DFT results

## BaGe$_{2}$O$_{5}$ (C2/m, no. 12)
r2SCAN meta-GGA results
ΔH$_{f}$: -2.23 eV/atom